[r2SCAN] Zr₂MnZn₃ (R-3m, no. 166): d_NN(Zn–Zn) = 2.60 Å, first-neighbor distance r(Mn–Zn) = 2.61 Å, first-neighbor distance r(Zr–Zn) = 3.04 Å
[r2SCAN] Hf₄MnIn (C2/c, no. 15): first-neighbor distance r(Hf–Mn) = 2.66 Å, first-neighbor distance r(Hf–In) = 2.98 Å
[r²SCAN+rVV10] NbHSe₂ (R3m, no. 160): first-neighbor distance r(Nb–H) = 1.98 Å, first-neighbor distance r(H–Se) = 2.64 Å, first-neighbor distance r(Nb–Se) = 2.64 Å
[r²SCAN+rVV10] Cs₃SrCd₂Br₉ (P-3m1, no. 164): first-neighbor distance r(Cd–Br) = 2.73 Å, first-neighbor distance r(Sr–Br) = 2.94 Å, first-neighbor distance r(Cs–Br) = 3.93 Å
[r²SCAN+U] Ag₂CuPuO₆ (C2/m, no. 12): first-neighbor distance r(Pu–O) = 1.84 Å, first-neighbor distance r(Cu–O) = 1.86 Å, first-neighbor distance r(Ag–O) = 2.23 Å
[r2SCAN] Mn₅Rh₆Sb (Immm, no. 71): first-neighbor distance r(Mn–Rh) = 2.61 Å, first-neighbor distance r(Rh–Sb) = 2.66 Å
[r2SCAN] Ca₂MgPd₄P₃ (P-4m2, no. 115): first-neighbor distance r(Pd–P) = 2.32 Å, first-neighbor distance r(Mg–Pd) = 2.58 Å, first-neighbor distance r(Ca–P) = 3.07 Å
[r2SCAN] La3Ni8Au (R3m): d_NN(Ni–Ni) = 2.50 Å, first-neighbor distance r(La–Ni) = 2.85 Å, first-neighbor distance r(Ni–Au) = 2.87 Å
[r²SCAN+U] CoSO₄ (I-4, no. 82): first-neighbor distance r(S–O) = 1.48 Å, first-neighbor distance r(Co–O) = 1.96 Å
[r2SCAN] ErNiGe (Pnma, no. 62): first-neighbor distance r(Ni–Ge) = 2.42 Å, first-neighbor distance r(Er–Ni) = 2.87 Å
[r2SCAN] Y₆Fe₂Pd (Immm, no. 71): d_NN(Fe–Fe) = 2.15 Å, first-neighbor distance r(Y–Fe) = 2.80 Å, first-neighbor distance r(Y–Pd) = 3.01 Å
[r²SCAN+rVV10] PtTi3S8 (R-3m): first-neighbor distance r(Pt–S) = 2.41 Å, first-neighbor distance r(Ti–S) = 2.41 Å
[r2SCAN] KPd₂P₂ (C2/m, no. 12): first-neighbor distance r(Pd–P) = 2.37 Å, first-neighbor distance r(K–P) = 3.32 Å
[r2SCAN] Sr₃Rh₄Zn₂ (C2/m, no. 12): d_NN(Rh–Rh) = 2.54 Å, first-neighbor distance r(Rh–Zn) = 2.57 Å, first-neighbor distance r(Sr–Rh) = 2.90 Å
[r²SCAN+rVV10] Sr₃InP (C2/m, no. 12): d_NN(In–In) = 2.88 Å, first-neighbor distance r(Sr–P) = 2.95 Å
[r²SCAN+rVV10] TlThCl₅ (Immm, no. 71): first-neighbor distance r(Th–Cl) = 2.63 Å, first-neighbor distance r(Tl–Cl) = 3.11 Å
[r2SCAN] Y₃GeOS (P2₁/m, no. 11): first-neighbor distance r(Y–O) = 2.23 Å, first-neighbor distance r(Y–S) = 2.78 Å, first-neighbor distance r(Y–Ge) = 2.84 Å
[r²SCAN+rVV10] Y₄CuTeSe₂ (P2/m, no. 10): first-neighbor distance r(Y–Cu) = 2.84 Å, first-neighbor distance r(Y–Se) = 2.84 Å, first-neighbor distance r(Y–Te) = 3.00 Å
[r2SCAN] RaAu2O4 (I41/a): first-neighbor distance r(Au–O) = 2.01 Å, first-neighbor distance r(Ra–O) = 2.83 Å
[r2SCAN] La8Au2In (C2/m): first-neighbor distance r(La–Au) = 2.99 Å, first-neighbor distance r(La–In) = 3.38 Å
[r²SCAN+rVV10] C₃₄H₁₈O₂₀Sr₅ (P-1, no. 2): first-neighbor distance r(H–C) = 1.08 Å, first-neighbor distance r(C–O) = 1.25 Å, d_NN(C–C) = 1.39 Å, first-neighbor distance r(Sr–O) = 2.47 Å
[r²SCAN+rVV10] C₂₆H₃₆N₂O₄ (P-1, no. 2): first-neighbor distance r(H–O) = 1.03 Å, first-neighbor distance r(C–H) = 1.08 Å, first-neighbor distance r(C–N) = 1.28 Å, first-neighbor distance r(C–O) = 1.34 Å, d_NN(C–C) = 1.38 Å
[r2SCAN] Rb3KMg2F9 (P-3m1): first-neighbor distance r(Mg–F) = 1.96 Å, first-neighbor distance r(K–F) = 2.49 Å, first-neighbor distance r(Rb–F) = 2.96 Å
[r²SCAN+U+rVV10] MnVI₆ (C2/m, no. 12): first-neighbor distance r(V–I) = 2.76 Å, first-neighbor distance r(Mn–I) = 2.82 Å